Simulation summary

ruthenium aluminide (RuAl) [Pm-3m], randomly distributed substitutional Ni on Ru sites, 2.8 defects per 100 lattice sites, i.e. 6% of the Ru sublattice
functional: GGA-PBEsol
RMS atomic displacement from lattice sites: 0.02 Å
maximum principal strain of any cell against the equal-volume ideal crystal, uncertainty up to 2 percentage points: 0.1 %

molybdenum (Mo) [Im-3m], randomly distributed substitutional W on Mo sites, 12.0 defects per 100 lattice sites
functional: GGA-PBEsol
RMS atomic displacement from lattice sites: 0.00 Å
maximum principal strain of any cell against the equal-volume ideal crystal, uncertainty up to 2 percentage points: 0.2 %